crystal & symmetry & system & functional & remark & result \\
\hline
rhombohedral Mg$_7$Se$_2$Te$_5$ & R3m & - & DFT (PBEsol) & without LO-TO splitting & highest-frequency Γ mode without LO–TO splitting 311 1/cm \\
monoclinic SnGe & C2/m & at 2 GPa & TM & - & DOS within ~0.2 eV of E$_F$ 0.017 states/eV per atom \\
orthorhombic Cs$_2$H$_4$AsP & Imm2 & - & DFT-LDA & - & direction-averaged optical dielectric constant 4.089; polarization-averaged long-wavelength refractive index 2.022 \\
rhombohedral Cd$_3$Zn$_2$S$_4$Te & R3m & - & r2SCAN meta-GGA & - & lattice constant a 4.121 angstrom; c-axis lattice parameter 50.56 angstrom; mass per unit volume 4.850 g/cm³; mean NN distance 2.457 angstrom \\
trigonal RuPt & P-3m1 & - & PBEsol+DMFT & - & largest persistent d-electron local moment in the paramagnet 0.161 μB; max. d-shell μ$_{inst}$ 1.599 μB; quasiparticle mass enhancement 1/Z 1.113 \\
rhombohedral ScAuTe$_2$ & R-3m & - & BEEF-vdW & - & reciprocal of the direction-averaged inverse hole effective mass 0.269 m₀; Hill-averaged shear modulus G$_H$ 9.50 GPa; E$_{Hill}$ 26.22 GPa; elastic tensor component C$_{11}$ 41.19 GPa; elastic tensor component C$_{12}$ 18.08 GPa \\
wurtzite indium(III) phosphide & - & -2.4% uniaxial strain along [11-20] & MACE-MPA-0 (machine-learned potential) & - & elastic strain energy 3.682 meV atom⁻¹; uniaxial stress (+ tensile, − compressive) -1.859 GPa \\
hexagonal HfAuAl & P6$_3$/mmc & - & optPBE-vdW & - & heat of formation -0.52 eV per atom \\
orthorhombic Nb$_4$CN$_3$ & Amm2 & - & r2SCAN meta-GGA & - & DOS within ~0.2 eV of E$_F$ 0.394 states/eV per atom \\
tetragonal YB$_2$C$_2$ & I4/mcm & - & DFT (PBEsol) & - & ρ(300 K) 13.3 micro-ohm cm \\
monoclinic CsTlIn$_2$Cl$_4$ & P2/m & - & r2SCAN+rVV10 & - & effective mass of electrons 0.44 m₀ \\
trigonal NaSrAlF$_6$ & P312 & - & DFT (PBEsol) & doubtful: two programs disagree under PBEsol & computed direct band gap 7.002 eV \\